[VASP (PBEsol with hybrid band edges)] Si with 10% Ge, doped with 10^18.1 cm⁻³ Ga, grown at 575 °C (remark: an upper limit): log10 of the compensating charge density in e/cm³ = 12
[HSE06, with the vacuum from r²SCAN+rVV10] tetragonal BiOI in P4/nmm, (001) surface: HSE06 E_vac − E_VBM at the most stable surface = 6.91 eV, E_vac − EC (HSE06) = 4.59 eV